DFT results

formula; system; method; remark; result
reaction Ru(CH2CHCHCH2)(PhEt)* → Ru(CH2CHCHCH)(PhEt)* + H* on Ru(0001) precovered with 7.5 NH per nm²; 1.59 nm² cell, PhEt: ethylbenzene; RPBE//rev-vdW-DF2; the reactant is unbound in this method, so this means little; Ea from the adsorbed reactant 0.51 eV
CCHC(O)CHCC* → CCHC(O)CHC* + C* on Rh(211); -; r2SCAN+rVV10//rev-vdW-DF2; "the same calculation in rev-vdW-DF2 missed its lab check; the slab's lower magnetic state isn't used"; Ea from the adsorbed reactant 1.09 eV
Mo(110) surface reaction C2(ad) → 2 C(ad); -; optB88-vdW//rev-vdW-DF2; the same calculation in rev-vdW-DF2 missed its lab check; Ea from the adsorbed reactant 1.78 eV
decomposition of SiHCl3* to SiCl3* + H* over silicon-terminated C54 TiSi2(111) with additional preadsorbed silicon (8.8 atoms/nm²); 1.36 nm² cell; r2SCAN+rVV10//rev-vdW-DF2; the same calculation in rev-vdW-DF2 missed its lab check on clean surfaces' barriers; "Ea from the adsorbed reactant 0.93 eV; reverse activation energy relative to the separately adsorbed products 1.66 eV; transition-state level on the energy profile, with the gas-phase reactant as zero 0.55 eV"
scission of CH3Cl* into CH3* and Cl* on γ-TiAl(110) terminated by Al; -; RPBE//rev-vdW-DF2; "may include the slab's own magnetism; the program warned about an electronic state"; "Ea from the adsorbed reactant 0.89 eV; transition-state level on the energy profile, with the gas-phase reactant as zero 0.92 eV"
reaction Al(Me-amd)(C2H5)* → Al(C2H5)* + Me-amd* on Al-terminated θ-CuAl2(001); Me-amd: N,N'-dimethylacetamidinate; RPBE//rev-vdW-DF2; "the saddle has no imaginary mode on a rigid slab; DFT didn't follow the whole path"; Ea from the adsorbed reactant 0.94 eV
decomposition of SiH3N(CH3)2* to N(CH3)2* + SiH3* on the Si-terminated (10-11) facet of hexagonal-phase MoSi2; -; r2SCAN+rVV10//rev-vdW-DF2; the same calculation in rev-vdW-DF2 missed its lab check; "Ea from the adsorbed reactant 0.39 eV; transition-state level on the energy profile, with the gas-phase reactant as zero -0.35 eV"
elementary step MoO(OH)N* → MoO2N* + H* on β-Mo2N(001) (Mo/N termination); -; RPBE//rev-vdW-DF2; -; Ea from the adsorbed reactant 1.33 eV
loss of one H atom from adsorbed COOH to the Ni/Si-terminated NiSi(111) surface, leaving CO2* and H*; -; r2SCAN+rVV10//rev-vdW-DF2; the same calculation in rev-vdW-DF2 missed its lab check; Ea from the adsorbed reactant 0.77 eV
bond scission in Co(CO)3(NO)* giving Co(CO)2(NO)* and CO* on the Si-terminated (111) facet of CoSi2 bearing 16.1 Si adatoms per nm²; 1.12 nm² cell; optB88-vdW//rev-vdW-DF2; the same calculation in rev-vdW-DF2 missed its lab check on clean surfaces' barriers; "Ea from the adsorbed reactant 1.09 eV; reverse activation energy relative to the separately adsorbed products 0.47 eV; transition-state level on the energy profile, with the gas-phase reactant as zero 0.18 eV"
loss of one H atom from adsorbed CH3N(CH)CH3 to the Co(0001) surface, leaving CH3N(C)CH3* and H*; -; RPBE//rev-vdW-DF2; the top lies below the separated reactants or products; Ea from the adsorbed reactant -0.10 eV
the reaction Ti(HCl)(NH)* → Ti(NH)* + HCl* on N/Ti-terminated TiN(100); -; r2SCAN+rVV10//rev-vdW-DF2; "the same calculation in rev-vdW-DF2 missed its lab check; freeing the products takes more than this barrier; only an estimate, as no saddle converged; a reactant or product has no intact minimum; further bonds break past the saddle"; Ea from the adsorbed reactant 0.34 eV
reaction CHNH2* → CNH2* + H* on Ru/Si-terminated CsCl-type RuSi(110); -; rev-vdW-DF2; this method missed its lab check; Ea from the adsorbed reactant 0.45 eV
the reaction HCOO* → HCO* + O* on Ir(111); -; RPBE//rev-vdW-DF2; -; Ea from the adsorbed reactant 1.63 eV
reaction Ir(EtCp)(cod)* → Ir(cyclo[C(CHCH3)CHCHCHCH])(cod)* + H* on Si-terminated IrSi(011) (axes b < a < c); cod: 1,5-cyclooctadiene; optB88-vdW//rev-vdW-DF2; "the same calculation in rev-vdW-DF2 missed its lab check; the barrier may be too low, as DFT didn't follow the whole path; the barrier may be far too high, as the path may not begin at the reactant's lowest pose"; "Ea from the adsorbed reactant 1.07 eV; transition-state level on the energy profile, with the gas-phase reactant as zero -0.43 eV"
CH2C(CH)CH2(a) → CH2C(C)CH2(a) + H(a) on the Al-terminated (100) face of RuAl; -; optB88-vdW//rev-vdW-DF2; "the same calculation in rev-vdW-DF2 missed its lab check; the barrier may be too low, as DFT didn't follow the whole path"; Ea from the adsorbed reactant 1.35 eV